Calculated properties

Formula  Symmetry  Method  Energy of mixing from In2GaAlN4 and In2GaScN4 in the I-4 structure [meV/atom]
In4Ga2ScAlN8  C2  r2SCAN+D3(BJ)  10.26